CuAlCr4S8 (F-43m), +1% biaxial strain in the (111) plane | LDA | magnetic moment per atom: 0.9 μB/atom
Ag₂In₄Sn intermetallic (I4mm), +1.6% biaxial strain in the (100) plane | PBEsol | mean density of states in a window of roughly ±0.2 eV centred on E_F: 0.444 states/eV per atom | ΔE vs. the undeformed cell: 2.587 meV per atom | average in-plane stress (σ_xx + σ_yy)/2 (tensile > 0): 1.117 GPa
ZrGe₂Si₃N₈ (C2) | SevenNet-0 (machine-learned potential) (remark: without LO-TO splitting) | highest optical phonon frequency at Γ: 915 cm^-1
TiWAl₄ intermetallic (Amm2), +2% uniaxial strain along [001], other dimensions held | PBEsol | mean nearest-neighbor separation: 2.690 Å | shortest center-to-vertex distance in the Ti coordination polyhedron: 2.723 Å | maximum first-shell bond length around titanium: 2.939 Å